DFT results

Crystal  Space group  Case  Method  Remark  Result
Ag0.254Rh0.746  Fm-3m, No. 225  chemically disordered alloy  r2SCAN  -  average first-neighbour Ag–Ag interatomic distance 2.74 angstrom; mean nearest-neighbor Ag–Rh bond distance 2.78 angstrom; average first-neighbour Rh–Rh interatomic distance 2.71 angstrom
Sc0.733Ti0.267N  Fm-3m, No. 225  chemically disordered alloy  r2SCAN  Its Ti was calculated without spin, though such an ion may have a moment. In our three tests the state with spin was the lower, so these values may be a wrong state's  mean nearest-neighbor Sc–N bond distance 2.22 angstrom; mean nearest-neighbor Ti–N bond distance 2.17 angstrom
ZrGe0.9Si0.1O4  I41/a  random alloy  r2SCAN  -  mean nearest-neighbor Ge–O bond distance 1.77 angstrom; mean nearest-neighbor Si–O bond distance 1.66 angstrom
Mn5Si2.25Ge0.75  P6_3/mcm, No. 193  chemically disordered alloy  r2SCAN  -  mean nearest-neighbor Mn–Si bond distance 2.50 angstrom; mean nearest-neighbor Mn–Ge bond distance 2.54 angstrom; average first-neighbour Si–Si interatomic distance 2.80 angstrom; mean nearest-neighbor Si–Ge bond distance 2.84 angstrom; average first-neighbour Ge–Ge interatomic distance 2.88 angstrom
Ti2.25Ta0.75AlC2  P6_3/mmc, No. 194  chemically disordered alloy  r2SCAN  -  mean nearest-neighbor Ti–C bond distance 2.14 angstrom; mean nearest-neighbor Ta–C bond distance 2.17 angstrom
YMgZn0.476Al0.524  P-62m, No. 189  chemically disordered alloy  r2SCAN  -  mean nearest-neighbor Y–Zn bond distance 3.12 angstrom; mean nearest-neighbor Y–Al bond distance 3.14 angstrom; mean nearest-neighbor Mg–Zn bond distance 2.83 angstrom; mean nearest-neighbor Mg–Al bond distance 2.87 angstrom
HfSe0.75S2.25  P21/m  random alloy  r2SCAN+rVV10  -  mean nearest-neighbor Hf–Se bond distance 2.73 angstrom; mean nearest-neighbor Hf–S bond distance 2.66 angstrom; average first-neighbour Se–Se interatomic distance 2.35 angstrom; mean nearest-neighbor Se–S bond distance 2.22 angstrom; average first-neighbour S–S interatomic distance 2.08 angstrom
Ti2Al0.25Ga0.75C  P63/mmc  random alloy  r2SCAN  -  mean nearest-neighbor Ti–Al bond distance 2.85 angstrom; mean nearest-neighbor Ti–Ga bond distance 2.84 angstrom; average first-neighbour Al–Al interatomic distance 3.04 angstrom; mean nearest-neighbor Al–Ga bond distance 3.05 angstrom; average first-neighbour Ga–Ga interatomic distance 3.08 angstrom
Cu0.267Pd0.733RhO2  R-3m, No. 166  chemically disordered alloy  r2SCAN  -  mean nearest-neighbor Cu–O bond distance 1.88 angstrom; mean nearest-neighbor Pd–O bond distance 1.99 angstrom
Lu0.5Ho1.5Ge2O7  P41212  random alloy  r2SCAN  -  mean nearest-neighbor Lu–O bond distance 2.30 angstrom; mean nearest-neighbor Ho–O bond distance 2.32 angstrom
Cr0.75Ta0.25B2  P6/mmm, No. 191  chemically disordered alloy  r2SCAN  -  mean nearest-neighbor Cr–B bond distance 2.34 angstrom; mean nearest-neighbor Ta–B bond distance 2.38 angstrom
Ti3.667V1.333Te4  I4/m  random alloy  r2SCAN  -  average first-neighbour Ti–Ti interatomic distance 2.90 angstrom; mean nearest-neighbor Ti–V bond distance 2.90 angstrom; mean nearest-neighbor Ti–Te bond distance 2.87 angstrom; average first-neighbour V–V interatomic distance 2.87 angstrom; mean nearest-neighbor V–Te bond distance 2.83 angstrom
Fe0.75Mn0.25Pd  P4/mmm, No. 123  chemically disordered alloy  r2SCAN  -  average first-neighbour Fe–Fe interatomic distance 2.71 angstrom; mean nearest-neighbor Fe–Mn bond distance 2.85 angstrom; mean nearest-neighbor Fe–Pd bond distance 2.69 angstrom; average first-neighbour Mn–Mn interatomic distance 2.89 angstrom; mean nearest-neighbor Mn–Pd bond distance 2.68 angstrom
Bi0.5Sb1.5MgO6  P42/mnm  random alloy  r2SCAN  -  mean nearest-neighbor Bi–O bond distance 2.09 angstrom; mean nearest-neighbor Sb–O bond distance 1.99 angstrom
(Fe0.875Ga0.125)2O3  R-3c, No. 167  chemically disordered alloy  r2SCAN+U  -  mean nearest-neighbor Fe–O bond distance 2.03 angstrom; mean nearest-neighbor Ga–O bond distance 2.01 angstrom
Ni0.75Zn0.25O  Fm-3m, No. 225  chemically disordered alloy  r2SCAN+U  -  mean nearest-neighbor Ni–O bond distance 2.10 angstrom; mean nearest-neighbor Zn–O bond distance 2.12 angstrom
Mo(Se0.8835Te0.1165)2  P6_3/mmc, No. 194  chemically disordered alloy  r2SCAN+rVV10  -  mean nearest-neighbor Mo–Se bond distance 2.53 angstrom; mean nearest-neighbor Mo–Te bond distance 2.70 angstrom
(Mn0.25Ca0.75)2SiO4  Pnma, No. 62  chemically disordered alloy  r2SCAN+U  -  mean nearest-neighbor Mn–O bond distance 2.27 angstrom; mean nearest-neighbor Ca–O bond distance 2.35 angstrom
AlPAs (As content 10.8%)  F-43m, No. 216  chemically disordered alloy  r2SCAN  -  mean nearest-neighbor Al–P bond distance 2.37 angstrom; mean nearest-neighbor Al–As bond distance 2.44 angstrom
Mo0.974Si0.026S2  R3m, No. 160  chemically disordered alloy  r2SCAN+rVV10  The semilocal gap was 0.09 eV narrower at other k-points than at the end members' valleys, so the gap is too wide by about that  mean nearest-neighbor Mo–S bond distance 2.40 angstrom; mean nearest-neighbor Si–S bond distance 2.33 angstrom
Co1.5Rh0.5MnGe  Fm-3m  random alloy  r2SCAN  -  mean nearest-neighbor Co–Mn bond distance 2.49 angstrom; mean nearest-neighbor Co–Ge bond distance 2.49 angstrom; mean nearest-neighbor Rh–Mn bond distance 2.56 angstrom; mean nearest-neighbor Rh–Ge bond distance 2.55 angstrom
Fe0.5Sn0.5Pt3  Pm-3m, No. 221  chemically disordered alloy  r2SCAN  -  mean nearest-neighbor Fe–Pt bond distance 2.77 angstrom; mean nearest-neighbor Sn–Pt bond distance 2.83 angstrom
Gd0.125Y0.875VO3  Pnma  random alloy  r2SCAN+U  -  mean nearest-neighbor Gd–O bond distance 2.45 angstrom; mean nearest-neighbor Y–O bond distance 2.43 angstrom
(La0.625Lu0.375)2O3  Ia-3, No. 206  chemically disordered alloy  r2SCAN  -  mean nearest-neighbor La–O bond distance 2.43 angstrom; mean nearest-neighbor Lu–O bond distance 2.27 angstrom
Ga0.933B0.067P  P6_3mc, No. 186  chemically disordered alloy  r2SCAN  -  mean nearest-neighbor Ga–P bond distance 2.36 angstrom; mean nearest-neighbor B–P bond distance 2.07 angstrom
Cu2Cd0.5Mn0.5SiS4  Pmn2_1, No. 31  chemically disordered alloy  r2SCAN  -  mean nearest-neighbor Cd–S bond distance 2.54 angstrom; mean nearest-neighbor Mn–S bond distance 2.43 angstrom
MnCoSiGe (Ge content 50%)  Pnma, No. 62  chemically disordered alloy  r2SCAN  -  mean nearest-neighbor Mn–Si bond distance 2.57 angstrom; mean nearest-neighbor Mn–Ge bond distance 2.60 angstrom; mean nearest-neighbor Co–Si bond distance 2.26 angstrom; mean nearest-neighbor Co–Ge bond distance 2.31 angstrom
InTa0.1Nb0.9O4  P2/c, No. 13  chemically disordered alloy  r2SCAN  -  mean nearest-neighbor Ta–O bond distance 2.00 angstrom; mean nearest-neighbor Nb–O bond distance 2.01 angstrom
Sr2V0.25Ru0.75O4  I4/mmm, No. 139  chemically disordered alloy  r2SCAN+U  One of its two starts of the spins gave no result, and may have been far lower, so its energies are only upper limits  mean nearest-neighbor V–O bond distance 1.94 angstrom; mean nearest-neighbor Ru–O bond distance 1.98 angstrom
CdTeSe (Se content 25.7%)  F-43m, No. 216  chemically disordered alloy  r2SCAN+rVV10  -  mean nearest-neighbor Cd–Te bond distance 2.82 angstrom; mean nearest-neighbor Cd–Se bond distance 2.67 angstrom
(Cr0.25Nb0.75)2GaC  P6_3/mmc, No. 194  chemically disordered alloy  r2SCAN  -  mean nearest-neighbor Cr–C bond distance 2.07 angstrom; mean nearest-neighbor Nb–C bond distance 2.17 angstrom
GaPAs (As content 63.6%)  F-43m, No. 216  chemically disordered alloy  r2SCAN  -  mean nearest-neighbor Ga–P bond distance 2.38 angstrom; mean nearest-neighbor Ga–As bond distance 2.44 angstrom